Calculated properties

1. amorphous Hf86Ta14 oxide: r2SCAN with HSE06's shift (remark: a learned potential made the glass) theoretical Tauc gap 5.03 eV, refractive index at 633 nm 2.103
2. amorphous Hf73Al27 oxide: r2SCAN with HSE06's shift (remark: a learned potential made the glass) theoretical Tauc gap 5.56 eV, refractive index at 633 nm 2.003
3. melt-quenched amorphous Si14Sb6Te80: DFT (r2SCAN) (remark: a learned potential made the glass) static dielectric constant 24.7
4. melt-quenched amorphous (SiO2)0.617(Li2O)0.142(Al2O3)0.093(SrO)0.148: r2SCAN+rVV10 (remark: a learned potential made the glass) density 2.757 g/cm³, Young's modulus 71.4 GPa, mean coordination of the cations 4.34, mean bond length 1.917 Å, formation energy -3.00 eV/atom